{"compound": "Co₂VSi", "space_group": "Fm-3m", "method": "WC", "mean density of states in a window of roughly ±0.2 eV centred on EF [states/eV per atom]": 1.135, "average Fermi velocity [10⁵ m/s]": 1.810, "spin polarization near the Fermi level [%]": 18.38, "largest on-site spin moment [μB]": 0.990}
{"compound": "Sr₄SiGe₃", "space_group": "Cm", "method": "HSE06 hybrid DFT", "mean density of states in a window of roughly ±0.2 eV centred on EF [states/eV per atom]": 0.255}
{"compound": "La3GeN", "space_group": "Pm-3m", "method": "r2SCAN meta-GGA", "mean density of states in a window of roughly ±0.2 eV centred on EF [states/eV per atom]": 0.620}
{"compound": "SnCuPtSc", "space_group": "F-43m", "method": "HSE06 hybrid DFT", "mean density of states in a window of roughly ±0.2 eV centred on EF [states/eV per atom]": 0.226, "average Fermi velocity [10⁵ m/s]": 5.966}